{"formula": "Y at the Σ5 (001) twist grain boundary in bcc Mo", "case": "substituting on the most compressed Mo site, one solute atom per 0.99 nm²", "xc": "r2SCAN meta-GGA", "remark": "this method missed its lab check", "E_seg relative to a substitutional site in bulk Mo (negative if bound) [eV]": -0.02}